Simulation summary

With r2SCAN, we obtain for a Pb₃(PO₄)₂(100) slab (C2/c) (outermost layer a half-occupied layer of Pb, subsurface O) a scalar surface stress ½ Tr f (positive if tensile) of 0.2 N/m.
With r2SCAN, we obtain for a CaBiCuS₃(001) slab (P2₁/m) (outermost layer S, subsurface S and Bi) a scalar surface stress ½ Tr f (positive if tensile) of 1.7 N/m.
Calculations on a GdTe₂(111) slab (P4/nmm) (outermost layer Gd, subsurface Te) with r2SCAN+rVV10 yield a scalar surface stress ½ Tr f (positive if tensile) of 1.7 N/m.
With r2SCAN, we obtain for a TbNi₄Au(110) slab (F4̄3m) (outermost layer a half-occupied layer of Ni, subsurface TbNi₂Au) a scalar surface stress ½ Tr f (positive if tensile) of 1.7 N/m.